First-principles data

- orthorhombic K2TlBr3 (space group Immm, orthorhombic), (010)-oriented surface, 9.8 Å thick layer: SCAN+rVV10 (remark: doubtful: it includes the strain energy of another functional's geometry) specific surface energy 0.17 J m⁻²
- orthorhombic Fe11Si (space group Cmmm, orthorhombic), (010)-oriented surface, 17.7 Å thick layer: DFT-r2SCAN specific surface energy 2.68 J m⁻²
- tetragonal Au3Ag5 (space group I-4m2, tetragonal), (100)-oriented surface, 6.1 Å thick layer: EAM (force field) specific surface energy 1.01 J m⁻²
- monoclinic BiO2 (bismuth dioxide) (space group C2/c, monoclinic), (001)-oriented surface, 9.3 Å thick layer: vdW-DF2 (remark: doubtful: it includes the strain energy of another functional's geometry) specific surface energy 1.01 J m⁻²
- rhombohedral Ni3CuAl3 (space group R3m, rhombohedral), (11-20)-oriented surface, 6.7 Å thick layer: PET-OMat-S (machine-learned potential) specific surface energy 1.39 J m⁻²
- monoclinic Zr3Nb2N5 (space group C2/m, monoclinic), (100)-oriented surface, 9.2 Å thick layer: r²SCAN+D3(BJ)-ATM+SOC (remark: doubtful: it includes the strain energy of another functional's geometry) specific surface energy 2.79 J m⁻²
- tetragonal SrMnNiGe2 (space group I-4m2, tetragonal), (100)-oriented surface, 8.3 Å thick layer: PET-OMat-S (machine-learned potential) specific surface energy 1.04 J m⁻²
- cubic MnRhCoGa (space group F-43m, cubic), (110)-oriented surface, 4.1 Å thick layer: DFT-HSE06 (remark: doubtful: it includes the strain energy of another functional's geometry) specific surface energy 1.68 J m⁻²
- orthorhombic Te (tellurium) (space group P212121, orthorhombic), (010)-oriented surface, 8.5 Å thick layer: DFT-PBEsol specific surface energy 0.17 J m⁻²
- orthorhombic HfIrGe (space group Pnma, orthorhombic), (100)-oriented surface, 12.9 Å thick layer: BEEF-vdW (remark: doubtful: it includes the strain energy of another functional's geometry) specific surface energy 2.04 J m⁻²
- monoclinic MgCoZn12 (space group C2/m, monoclinic), (110)-oriented surface, 11.7 Å thick layer: SevenNet-l3i5 (machine-learned potential) specific surface energy 0.75 J m⁻²
- orthorhombic VW5Mo6 (space group Immm, orthorhombic), (001)-oriented surface, 13.3 Å thick layer: r²SCAN+SOC (remark: doubtful: it includes the strain energy of another functional's geometry) specific surface energy 3.24 J m⁻²
- rhombohedral LaTlSeTe (space group R3m, rhombohedral), (11-20)-oriented surface, 4.5 Å thick layer: DFT (LDA) (remark: doubtful: it includes the strain energy of another functional's geometry) specific surface energy 0.49 J m⁻²
- PtCu4 (space group I4/m), (001) surface, 7.4 Å film: DFT-HSE06 (remark: doubtful: it includes the strain energy of another functional's geometry) specific surface energy 1.49 J m⁻²
- BaHfAs2 (space group R-3m), (11-20) surface, 4.0 Å film: PET-OMat-S (machine-learned potential) specific surface energy 0.48 J m⁻²
- hexagonal Bi3Se3O (space group P63/m, hexagonal), (0001)-oriented surface, 15.1 Å thick layer: SevenNet-0 (machine-learned potential) specific surface energy 0.06 J m⁻²
- orthorhombic La2AuCu (space group Pmn21, orthorhombic), (110)-oriented surface, 7.9 Å thick layer: DFT-HSE06 (remark: doubtful: it includes the strain energy of another functional's geometry) specific surface energy 0.95 J m⁻²
- tetragonal Ba2Se3 (space group I41md, tetragonal), (110)-oriented surface, 12.8 Å thick layer: DFT-r2SCAN specific surface energy 0.39 J m⁻²
- orthorhombic Ir3Ni (space group Pmmm, orthorhombic), (110)-oriented surface, 8.7 Å thick layer: DFT (LDA) (remark: doubtful: it includes the strain energy of another functional's geometry) specific surface energy 3.18 J m⁻²
- trigonal HgAs2 (space group P-3m1, trigonal), (10-11)-oriented surface, 13.9 Å thick layer: DFT-PBEsol specific surface energy 0.52 J m⁻²
- Zr6C2O (space group Pnnm), (010) surface, 11.3 Å film: DFT-HSE06 (remark: doubtful: it includes the strain energy of another functional's geometry) specific surface energy 2.30 J m⁻²
- orthorhombic Cu3AsTe4 (space group Pmn21, orthorhombic), (010)-oriented surface, 14.3 Å thick layer: DFT-HSE06 (remark: doubtful: it includes the strain energy of another functional's geometry) specific surface energy 0.31 J m⁻²
- tetragonal TaPdZn2 (space group P4/mmm, tetragonal), (110)-oriented surface, 10.1 Å thick layer: WC (remark: doubtful: it includes the strain energy of another functional's geometry) specific surface energy 1.92 J m⁻²
- corundum-type titanium(III) oxide (space group R-3c, rhombohedral), (11-20)-oriented surface, 7.6 Å thick layer: DFT-r2SCAN specific surface energy 1.45 J m⁻²